Q: What does rev-vdW-DF2 give for SnCdO₂ [P4mm, No. 99]?
A: The lattice parameter a is 4.006 Å, the lattice parameter c is 14.06 Å, the crystal density is 5.809 g cm⁻³, the mean nearest-neighbour distance is 2.227 Å, the shortest Cd–neighbor distance in the first coordination shell is 2.165 Å and the longest Cd bond length in the first coordination shell is 2.256 Å.

Q: What does DFT-PBE give for Ru₄Ge₃Si [R3, No. 146] ((0001)-plane biaxial strain: -0.5%)?
A: The lattice parameter a is 6.864 Å, the lattice parameter c is 8.355 Å, the crystal density is 9.502 g cm⁻³, the mean nearest-neighbour distance is 2.443 Å, the shortest Si–neighbor distance in the first coordination shell is 2.425 Å and the longest Si bond length in the first coordination shell is 2.443 Å.

Q: What does r²SCAN+rVV10 give for PbGe2C [P3m1] (at 6 GPa)?
A: The lattice parameter a is 3.167 Å, the lattice parameter c is 8.268 Å, the crystal density is 8.425 g cm⁻³, the mean nearest-neighbour distance is 2.190 Å, the shortest Pb–neighbor distance in the first coordination shell is 2.411 Å and the longest Pb bond length in the first coordination shell is 2.411 Å.

Q: What does DFT-PBE give for SnSi5C4Ge2 [P3m1] (-1.2% uniaxial strain along [1-100])?
A: The lattice parameter a is 3.382 Å, the lattice parameter c is 17.46 Å, the crystal density is 4.313 g cm⁻³, the mean nearest-neighbour distance is 1.989 Å, the shortest Sn–neighbor distance in the first coordination shell is 2.128 Å and the longest Sn bond length in the first coordination shell is 2.131 Å.